Computed values

Crystal	Symmetry	Theory	Compression modulus [GPa]
Cd2Mg5O7	R3m	DFT-PBEsol	112